| Crystal | Space group | Case | Theory | Remark | Result |
|---|---|---|---|---|---|
| In₅GaAs₆ | Cm, monoclinic | - | MACE-MPA-0 (machine-learned potential) | - | shear modulus (Hill average) 21.59 GPa; Young's modulus (Hill average) 57.03 GPa; Poisson's ratio (Hill average) 0.321; Vickers hardness (empirical estimate) 3.261 GPa; longitudinal speed of sound in a polycrystal 3.942 km/s; transverse speed of sound in a polycrystal 2.026 km/s |
| Sc₂InGaO₆ | P-3m1, trigonal | - | SevenNet-0 (machine-learned potential) | - | shear modulus (Hill average) 40.91 GPa; Young's modulus (Hill average) 113.2 GPa; elastic constant C11 238.8 GPa; elastic constant C12 196.9 GPa; elastic constant C13 85.89 GPa; elastic constant C33 257.8 GPa |
| TiCuAl | P3m1, trigonal | - | PET-OMat-S (machine-learned potential) | - | shear modulus (Hill average) 30.95 GPa; Young's modulus (Hill average) 83.93 GPa; elastic constant C11 143.4 GPa; elastic constant C12 60.78 GPa; elastic constant C13 65.39 GPa; elastic constant C33 220.1 GPa |
| KLaTi₂O₆ | Amm2, orthorhombic | - | MACE-MPA-0+D3(BJ) (machine-learned potential) | doubtful: the cell is unstable against strain in DFT | shear modulus (Hill average) 104.5 GPa; Young's modulus (Hill average) 264.6 GPa; Poisson's ratio (Hill average) 0.266; longitudinal speed of sound in a polycrystal 7.998 km/s; transverse speed of sound in a polycrystal 4.513 km/s; elastic Debye temperature 653.4 K |
| Sc₂TaNbO₈ | P2, monoclinic | - | MACE-MPA-0+D3(BJ) (machine-learned potential) | - | shear modulus (Hill average) 66.78 GPa; Young's modulus (Hill average) 176.7 GPa; Poisson's ratio (Hill average) 0.323; longitudinal speed of sound in a polycrystal 6.652 km/s; transverse speed of sound in a polycrystal 3.402 km/s; elastic Debye temperature 498.5 K |
| PdCo₃Ge₂Si₂ | Pm, monoclinic | - | SevenNet-0 (machine-learned potential) | - | shear modulus (Hill average) 45.47 GPa; Young's modulus (Hill average) 124.5 GPa |
| ε-GaSe | - | - | r²SCAN+D3(BJ) | - | shear modulus (Hill average) 19.66 GPa; Young's modulus (Hill average) 48.72 GPa; energy relative to the R3m structure 0.19 meV/atom |
| B2 CeMg | - | - | PET-OMat-S (machine-learned potential) | - | shear modulus (Hill average) 18.68 GPa; Young's modulus (Hill average) 45.94 GPa; elastic constant C11 34.69 GPa; elastic constant C12 25.08 GPa; elastic constant C44 41.98 GPa; Poisson's ratio (Hill average) 0.229 |
| In₂BiBr | Imm2, orthorhombic | - | PET-OMat-S (machine-learned potential) | doubtful: it relaxed to a cell whose proportions differ from the given one's by over 8% | shear modulus (Hill average) 8.09 GPa; Young's modulus (Hill average) 22.26 GPa; Poisson's ratio (Hill average) 0.376; longitudinal speed of sound in a polycrystal 2.474 km/s; transverse speed of sound in a polycrystal 1.104 km/s; elastic Debye temperature 116.3 K |
| W₂MoS₉ | Cmmm, orthorhombic | - | PET-MAD-S 1.6 (machine-learned potential) | - | shear modulus (Hill average) 37.66 GPa; Young's modulus (Hill average) 97.37 GPa; Poisson's ratio (Hill average) 0.293; longitudinal speed of sound in a polycrystal 5.801 km/s; transverse speed of sound in a polycrystal 3.141 km/s; elastic Debye temperature 346.7 K |
| BaPbHf₂O₆ | P4/mmm, tetragonal | - | PBEsol | - | shear modulus (Hill average) 98.06 GPa; Young's modulus (Hill average) 248.8 GPa; elastic constant C11 352.1 GPa; elastic constant C12 94.05 GPa; elastic constant C13 90.14 GPa |
| Ag₃Na₅O₄ | I4/mmm, tetragonal | - | MACE-MPA-0 (machine-learned potential) | - | shear modulus (Hill average) 25.48 GPa; Young's modulus (Hill average) 63.28 GPa; elastic constant C11 60.29 GPa; elastic constant C12 18.15 GPa; elastic constant C13 14.66 GPa; elastic constant C33 193.4 GPa |
| In₂GaAlO₆ | R3, rhombohedral | - | MACE-MPA-0 (machine-learned potential) | - | shear modulus (Hill average) 81.32 GPa; Young's modulus (Hill average) 210.1 GPa; elastic constant C11 320.3 GPa; elastic constant C12 146.1 GPa; elastic constant C13 91.98 GPa; elastic constant C33 241.4 GPa |
| Ga4PSb3 | Pmm2 | - | PBEsol | - | shear modulus (Hill average) 34.21 GPa; Young's modulus (Hill average) 85.55 GPa; Poisson's ratio (Hill average) 0.250; Vickers hardness (empirical estimate) 5.166 GPa; longitudinal speed of sound in a polycrystal 4.382 km/s; transverse speed of sound in a polycrystal 2.529 km/s |
| HfPtSi₂ | Pmn2₁, orthorhombic | - | PET-MAD-S 1.6 (machine-learned potential) | - | shear modulus (Hill average) 59.73 GPa; Young's modulus (Hill average) 159.4 GPa |
| HfZr₂N₃ | C2/m, monoclinic | C2/m-type ordering | SevenNet-l3i5 (machine-learned potential) | - | shear modulus (Hill average) 123.9 GPa; Young's modulus (Hill average) 318.2 GPa; highest zone-centre vibration of the computed cell 489.9 cm⁻¹; energy relative to the Immm order -3.031 meV/atom; Poisson's ratio (Hill average) 0.285; longitudinal speed of sound in a polycrystal 6.676 km/s |